Simulation summary

At the HSE06 level, Sn(Ge) in rutile GeO2 (with the pure elements as reservoirs) (remark: not checked against measurements) shows a formation energy for EF in the middle of the band gap of 0.60 eV, a defect charge state q (EF at midgap) of 0.00 e and a formation energy E_f of the defect with charge 0 for a Fermi level at the top of the valence band of 0.60 eV. According to r2SCAN+rVV10 with HSE06 band edges, O(i) in AsGeSe [Pnna, no. 52] (with the pure elements as reservoirs) (remark: a lower state may be missing; not checked against measurements) has a formation energy for EF in the middle of the band gap of -0.89 eV and a defect charge state q (EF at midgap) of 0.00 e. At the rev-vdW-DF2 with HSE06 band edges level, Zn(i) in 4H-CSi [P6_3mc, no. 186] (with the pure elements as reservoirs) (remark: a lower state may be missing; not checked against measurements) shows a formation energy for EF in the middle of the band gap of 6.62 eV and a defect charge state q (EF at midgap) of 2 e. At the r2SCAN with HSE06 band edges level, Al(Zr) in polar orthorhombic O2Zr (with the pure elements as reservoirs) (remark: not checked against measurements) shows a formation energy for EF in the middle of the band gap of 3.47 eV and a defect charge state q (EF at midgap) of -1 e. According to r2SCAN+rVV10 with HSE06 band edges, interstitial Mo in h-BN [P63/mmc] (with the pure elements as reservoirs) (remark: a lower state may be missing; not checked against measurements) has a formation energy for EF in the middle of the band gap of 5.01 eV and a defect charge state q (EF at midgap) of 0.00 e. At the r2SCAN with HSE06 band edges level, Li(i) in alpha-Al2O3 (with the pure elements as reservoirs) (remark: a lower state may be missing; not checked against measurements) shows a formation energy for EF in the middle of the band gap of 0.05 eV and a defect charge state q (EF at midgap) of 1 e. At the HSE06 level, Si(i) in zinc-blende CdS (with the pure elements as reservoirs) (remark: a lower state may be missing; the guest may have taken a host atom's site; not checked against measurements) shows a formation energy for EF in the middle of the band gap of 2.15 eV, a defect charge state q (EF at midgap) of 4 e, a formation energy E_f of the defect with charge +4 for a Fermi level at the top of the valence band of -2.07 eV and a formation energy E_f of the defect with charge +2 for a Fermi level at the top of the valence band of 0.07 eV. At the rev-vdW-DF2 with HSE06 band edges level, Re(Si) in alpha-N4Si3 (on the 6c site with 4 N neighbours at a mean 1.74 Å, with the pure elements as reservoirs) (remark: not checked against measurements) shows a formation energy for EF in the middle of the band gap of 5.94 eV and a defect charge state q (EF at midgap) of 0.00 e. At the r2SCAN+rVV10 with HSE06 band edges level, Na(Ga) in zinc-blende GaSb [F-43m, no. 216] (with the pure elements as reservoirs) (remark: an unsure finite-size correction; not checked against measurements) shows a formation energy for EF in the middle of the band gap of 1.35 eV and a defect charge state q (EF at midgap) of -2 e. According to HSE06, Na(i) in molybdenite (MoS2) [P6_3/mmc, no. 194] (with the pure elements as reservoirs) (remark: a lower state may be missing; not checked against measurements) has a formation energy for EF in the middle of the band gap of -0.27 eV, a defect charge state q (EF at midgap) of 1 e and a formation energy E_f of the defect with charge +1 for a Fermi level at the top of the valence band of -0.99 eV. According to r2SCAN with HSE06 band edges, N(O) in rutile O2Ti (with the pure elements as reservoirs) (remark: not checked against measurements) has a formation energy for EF in the middle of the band gap of 4.56 eV and a defect charge state q (EF at midgap) of -1 e. At the r2SCAN+rVV10 with HSE06 band edges level, interstitial Mo in wurtzite CdSe [P63mc] (with the pure elements as reservoirs) (remark: a lower state may be missing; an unsure finite-size correction; not checked against measurements) shows a formation energy for EF in the middle of the band gap of 2.67 eV and a defect charge state q (EF at midgap) of 3 e.